Relaxed structures from a DFT study of the recoil ejection of HBr from the surface of initially bare monoclinic HfO2(-111), then modified (added HBr: 6.9 per nm²)

They can include metastable forms, forms that only their symmetry keeps from distorting, and reference structures, such as a clean host or a free molecule. Many lattices were held, and may come from another functional. Learned potentials proposed many of the starting structures, and made any amorphous part.

A slab (9 Br, 9 H, 36 Hf and 72 O atoms), relaxed in r2SCAN with the first 36 atoms held:
126
Lattice="11.8704 0 0 -4.9449 11.0328 0 0 0 26.7" pbc="T T F"
O 7.925 3.174 2
O 2.319 6.852 2
O -3.286 10.529 2
O 10.59 0.415 2.448
O 4.985 4.093 2.448
O -0.62 7.771 2.448
O 4.385 0.5 2.553
O -1.22 4.177 2.553
O 5.045 7.855 2.553
O 8.164 0.628 2.949
Hf 9.442 2.306 2.904
O 2.559 4.306 2.949
Hf 3.837 5.984 2.904
O -3.046 7.983 2.949
Hf -1.768 9.662 2.904
O 1.771 1.988 3.136
O 8.036 5.665 3.136
O 2.431 9.343 3.136
Hf 3.791 2.556 3.16
Hf -1.815 6.234 3.16
Hf 4.451 9.911 3.16
Hf 6.25 0.095 3.445
Hf 0.579 0.316 3.425
Hf 0.645 3.773 3.445
Hf 6.844 3.994 3.425
Hf 6.91 7.45 3.445
Hf 1.239 7.671 3.425
O 5.826 2.099 3.943
O 0.221 5.776 3.943
O 6.486 9.454 3.943
O -0.571 2.208 4.154
O 5.695 5.886 4.154
O 0.089 9.564 4.154
O 8.513 3.061 4.492
O 2.908 6.738 4.492
O -2.697 10.416 4.492
O 3.732 2.895 5.119
O -1.885 6.559 5.123
O 4.393 10.241 5.12
O 6.639 0.157 5.502
O 1.029 3.846 5.496
O 7.288 7.518 5.499
O 0.233 0.279 5.733
O 6.492 3.96 5.715
O 0.892 7.626 5.734
Hf 5.486 2.034 6.039
Hf -0.127 5.709 6.043
Hf 6.142 9.388 6.048
O 4.221 0.422 6.216
O -1.381 4.094 6.226
Hf -0.281 2.266 6.284
Hf 5.97 5.941 6.282
O 4.882 7.77 6.257
Hf 0.371 9.611 6.274
Hf -2.678 10.853 6.446
Hf 8.534 3.506 6.456
O 4.045 5.356 6.537
Hf 2.927 7.153 6.475
O -1.559 9.03 6.516
O 9.661 1.69 6.556
Hf 8.403 0.11 6.729
Hf 2.792 3.781 6.741
Hf -2.819 7.457 6.747
O 1.786 1.842 7.019
O 8.001 5.503 7.027
O 2.463 9.15 7.036
O 7.253 1.952 7.229
O 1.618 5.593 7.259
O -3.972 9.262 7.252
O 4.506 2.905 7.591
O -1.14 6.55 7.6
O 5.156 10.254 7.595
O 0.465 10.062 8.312
O -0.206 2.69 8.366
O 5.978 6.325 8.41
O -2.395 10.914 8.534
O 8.86 3.623 8.615
O 3.238 7.165 8.658
O 8.014 0.026 8.8
O 2.489 3.721 8.854
O -3.226 7.31 8.853
Hf 1.504 1.663 9.11
Hf 7.676 5.375 9.111
Hf 2.149 9.053 9.1
O 0.205 0.135 9.356
Hf 7.596 1.972 9.395
Hf 1.913 5.639 9.44
O 0.874 7.487 9.401
Hf -3.595 9.346 9.406
O 6.483 3.784 9.468
O 5.66 1.382 9.612
Hf 4.517 3.132 9.636
Hf -1.096 6.978 9.618
Hf 5.157 10.659 9.622
O 0.005 5.082 9.668
O -1.519 8.917 9.707
O 6.357 8.789 9.768
Hf -0.689 10.848 9.794
Hf -1.291 3.457 9.887
Hf 4.97 7.334 9.929
O 9.626 1.615 9.988
O 3.277 1.603 10.087
O 3.914 9.08 10.064
O 4.007 5.303 10.265
O 9.458 5.291 10.307
H 4.106 5.097 11.225
H 9.426 5.447 11.279
O 7.451 1.938 11.524
Br 0.701 2.57 11.471
Br 6.918 6.241 11.521
Br 1.122 9.933 11.515
O 1.776 5.833 11.586
Br -2.937 10.273 11.83
O 5.257 10.569 11.825
H 6.592 2.221 11.933
H 0.877 6.082 11.945
H 8.194 2.321 12.072
H 2.448 6.358 12.098
Br -0.978 7.057 12.315
H 4.914 9.754 12.252
Br 4.694 3.198 12.379
H 10.714 0.037 12.492
Br 4.109 7.572 12.615
Br 9.677 3.575 12.746
H 10.661 2.04 14.016
Br 11.249 0.882 14.689
